Computed values

WTa2 [Fmmm]
functional: GGA-PBEsol
calculated band-gap energy: 0.00 eV

Ni₂RhTe₄ [C2/m, No. 12]
functional: MACE-MPA-0 (machine-learned potential)
heat of formation: -0.30 eV/atom

Zn₂PBr [R3m, No. 160], S substitutional on P (SP), (0001) biaxial strain ε∥ = +1% (ordered-cell indexing), 1 of 7 sublattice sites
functional: PET-OMat-S (machine-learned potential)
substitutional energy: -0.63 eV

Ta2NbC3 [P-3m1], (10-10) surface, 10.9 Å film
functional: GGA-PBEsol
WF: 4.25 eV

HgGeSe₂ [Pmn2₁, No. 31]
functional: GGA-PBE
remark: doubtful: it relaxed to a cell whose proportions differ from the given one's by over 8%
mh* (harmonic average over directions): 1.071 m₀
Voigt–Reuss–Hill shear modulus: 15.05 GPa
isotropic Young's modulus in the Voigt–Reuss–Hill (VRH) scheme: 36.85 GPa
Poisson's ratio (Voigt–Reuss–Hill average): 0.225
aggregate compressional wave velocity VP: 2.517 km/s

MgGePb₂N₄ [I4̄, No. 82], In substitutional on Ge (InGe), 1 out of 4
functional: PBE+D3
remark: doubtful: the cell isn't fully relaxed
substitutional energy: 0.67 eV

ZrTiSe₄ [P2/m, No. 10], two-dimensional (2D) nanosheet, number of layers: 1
functional: vdW-DF-C09
remark: doubtful
WF: 5.35 eV

Sc3InSi4O14 [C2]
functional: GGA-PBE
remark: doubtful
mh* (harmonic average over directions): 2.996 m₀

CsScW₂O₈ [P3̄m1, No. 164]
functional: GGA-PBE
ρ_calc: 4.394 g/cm³
average nearest-neighbor distance: 1.945 angstrom
a-axis length: 5.904 angstrom
c lattice constant: 8.431 angstrom
mean nearest-neighbour (NN) distance of tungsten for a coordination number of 4: 1.789 angstrom

LaBi₃, (111)-cut slab, ~9 Å thick, outermost Bi replaced by Pb
functional: r²SCAN+rVV10
WF: 3.61 eV

TaNbP₂ [Pc, No. 7], (010) surface, 14.1 Å slab
functional: r²SCAN
ionization energy: 4.01 eV

ZrTiN₂ [P4/mmm, No. 123], (110) surface, 8.9 Å slab
functional: GGA-PBE
surface energy: 1.23 J/m^2

PtRu2GaAl2 [Cmmm], (100) surface, 4.2 Å film
functional: LDA
calculated band-gap energy: 0.00 eV

CsRb3Na2O6 [Pmm2]
functional: r²SCAN
mh* (harmonic average over directions): 5.087 m₀

Ta₂WMoSe₈ [Pmm2, No. 25]
functional: LAK
remark: doubtful: the average over energy may be far from the value at the Fermi level itself, and can even change the other way
density of states N(E) averaged over approximately EF ± 0.4 eV: 0.427 states/eV per atom

Hf₇ZrCN₇ [P1, No. 1], neutral N monovacancy (VN) (site 1 of 7), supercell of 32 atoms
functional: GGA-PBEsol
mean outward NN displacement Δr around the defect: 0.037 angstrom
displacement d_max of the most displaced host atom: 0.078 angstrom